Simulation summary

Compound, Symmetry, Theory, ΔEf [eV atom⁻¹]
BaSrZr2O6, P-6m2, DFT-r2SCAN, -3.5